Simulation summary

ScHfH4 (space group R-3m) / DFT (PBEsol) / calculated band gap: 0.00 eV
C (space group R-3) / HSEsol / calculated band gap: 4.61 eV [observed: C (phase not stated): band gap 5.5 eV (293 K, insulating carbon)]
TiZr3O8 (space group Pmmm) / DFT (PBEsol) / calculated band gap: 1.76 eV
chalcopyrite CuGaSe2, at a pressure of 2 GPa / HSE06 hybrid DFT / calculated band gap: 1.28 eV [observed: CuGaSe2 (chalcopyrite, I-42d) at ambient pressure: band gap 1.68 eV (300 K)]
WReO6 (space group P4/mmm) / AM05 / calculated band gap: 0.00 eV
Sc2Ge2Te5 (space group P-3m1), -4.5% axial strain along [1-100] at fixed cross-section / PW91 / calculated band gap: 0.29 eV
Mg3La (space group Fm-3m) / vdW-DF-cx / calculated band gap: 0.00 eV [observed: band gap 0 eV (a metal, no gap)]
CoNi3Si8 (space group R-3m), biaxial ε_∥ = -0.5%, (0001) plane / DFT (PBE) / calculated band gap: 0.00 eV